| crystal | symmetry | method | result |
|---|---|---|---|
| Hf4PtAg | P4/mmm | HSE06 | single-crystal elastic constant C33 161.6 GPa; single-crystal elastic constant C44 72.66 GPa; polycrystalline Poisson's ratio ν (Hill average) 0.301; polycrystalline longitudinal elastic wave velocity v_l 3.918 km s⁻¹; S-wave velocity of the polycrystalline material 2.092 km s⁻¹; Debye temperature from elastic constants 255.7 K |
| NaCaCdSb | F-43m | r2SCAN | ΔH_f -0.59 eV/atom |
| monoclinic Ca2V2O7 (calcium pyrovanadate) | C2/m, No. 12 | PET-MAD-S 1.6+D3(BJ) (machine-learned potential) | arithmetic mean of the Voigt and Reuss shear moduli 30.43 GPa; VRH-averaged elastic modulus E 80.79 GPa; polycrystalline Poisson's ratio ν (Hill average) 0.327; polycrystalline longitudinal elastic wave velocity v_l 6.231 km s⁻¹; S-wave velocity of the polycrystalline material 3.157 km s⁻¹; Debye temperature from elastic constants 431.7 K |
| cubic La6Sn2ON | Fm-3m, No. 225 | HSE06 | DOS near E_F (about ±0.4 eV) 0.647 states/eV per atom; arithmetic mean of the Voigt and Reuss shear moduli 42.81 GPa; VRH-averaged elastic modulus E 107.9 GPa; ω_max(Γ) of the simulation cell 360.2 1/cm; excess enthalpy over a mechanical mixture of Pm-3m La3SnO and Pm-3m La3SnN -15.92 meV/atom; polycrystalline Poisson's ratio ν (Hill average) 0.260 |
| ScPdCoIn | F-43m | rev-vdW-DF2+SOC | DOS near E_F (about ±0.2 eV) 0.559 states/eV per atom; maximum site-projected spin moment 0.924 μB; maximum absolute local orbital moment 0.067 μB |
| L12 trititanium aluminide | - | revTPSS | DOS near E_F (about ±0.2 eV) 0.967 states/eV per atom |
| trigonal Co2SnGe2 | P-3m1, No. 164 | PBEsol | ΔH_f -0.11 eV/atom |
| AuCu6Si | P-6m2 | PBEsol | softest optical mode frequency at q = 0 (negative if unstable) 78.03 1/cm; phonon-limited basal-plane resistivity at room temperature 11.36 μΩ-cm; ρ_ph(300 K) along c 6.596 μΩ-cm; λ_ep 0.294; electronic MFP λ_e (T = 300 K) 13.02 nm |